Compound  Space group  Functional  Result
Rb$_{3}$Np$_{3}$SnS$_{8}$  R$\bar{3}$m  r2SCAN+rVV10  first-neighbor distance r(Sn–S) 2.72 Å; first-neighbor distance r(Np–S) 2.78 Å; first-neighbor distance r(Rb–S) 3.31 Å
NASICON-type Na$_{4}$Hf$_{2}$Ge$_{3}$O$_{12}$  -  DFT-r2SCAN  first-neighbor distance r(Ge–O) 1.74 Å; first-neighbor distance r(Hf–O) 2.02 Å; first-neighbor distance r(Na–O) 2.42 Å
double perovskite Sr$_{2}$ScNbO$_{6}$  P2$_{1}$/c  DFT-r2SCAN  hole mass 7° off the a-axis 3.4 m0; hole effective mass at 7 degrees from the direction perpendicular to the ab plane 3.7 m0; hole effective mass along b 4.0 m0
BiNiIrO$_{6}$  P4$_{2}$nm  r2SCAN+U  Ni-projected spin moment magnitude from a calculation with spin-orbit coupling 1.68 Bohr magnetons; Ir-projected spin moment magnitude from a calculation with spin-orbit coupling 0.69 Bohr magnetons